Computed values

| Formula | Space group | Method | Remark | Result |
|---|---|---|---|---|
| Ce3Si | Pm-3m | PBE | - | net magnetic moment μ 0.54 μB/atom |
| La3N6Ti2 | I4/mmm | r2SCAN | - | atomic volume 14.6 Å³/atom |
| EuNiSi3 | I4mm | r2SCAN | - | calculated density 6.02 g/cm³; E_hull (compound itself excluded from the hull) -17 meV/atom; crystal binding energy relative to isolated atoms 4.74 eV per atom; density of states at the Fermi energy 0.40 per eV per atom |
| AlCuS4Sn | Imma | r2SCAN, from the elastic constants | - | compressional wave speed in the polycrystal 5.90 km s⁻¹; polycrystalline transverse sound velocity 3.25 km s⁻¹; Debye characteristic temperature from elastic data 400 K |
| Cs3H6In | Fm-3m | r2SCAN | - | formation energy per atom -0.17 eV per atom |
| CdKNaTe2 | C2/m | PBE | - | formation energy per atom -0.80 eV per atom |
| HMn2NaO2 | Cmc21 | a study of an altermagnet's splitting in HSE06 (with r2SCAN's k-mesh correction) | from a coarse k-mesh | mean altermagnetic spin-splitting energy calculated with the HSE06 hybrid functional 0.042 eV |
| Cl2Hg7O6 | P-1 | r2SCAN+D4 | - | formation energy per atom -0.49 eV per atom |